First-principles data

[HSE06] In on Sn's site in free-standing monolayer SnS (puckered) (remark: such values missed their lab check): transition level above valence band (+1/-1) = 1.07 eV, transition level below conduction band (+1/-1) = 1.16 eV, transition level relative to the vacuum level (+1/-1) = -4.14 eV
[PBEsol (partly with r²SCAN force constants) + T-matrix and Boltzmann transport] AlSb (space group F-43m), N_{Sb} center, neutral point defects, number density 1·10²⁰ cm⁻³ (remark: the same calculation in r2SCAN missed its lab check): mean phonon-defect scattering rate from the mass change alone (0.5 THz) = 0.061 ns⁻¹, mean phonon-defect scattering rate from the mass change alone (1 THz) = 0.99 ns⁻¹, mean phonon-defect scattering rate from the mass change alone (1.5 THz) = 7.9 ns⁻¹, mean phonon-defect scattering rate from the mass change alone (2 THz) = 32 ns⁻¹, mean phonon-defect scattering rate from the mass change alone (3 THz) = 130 ns⁻¹
[rev-vdW-DF2 on r²SCAN+rVV10 geometries] lone W atom on a substrate-free pristine 1T-TiS2 single layer (remark: the same calculation in r2SCAN+rVV10 missed its lab check): energy relative to the free atom (at the transition state for passing through) = -5.47 eV
[CCSD(T)//ωB97X-D3(BJ)] the gas-phase ion-pair formation e⁻ + LiF → Li⁺ + F⁻ + e⁻ (remark: not checked against measurements): thermochemical threshold energy at 0 K = 7.94 eV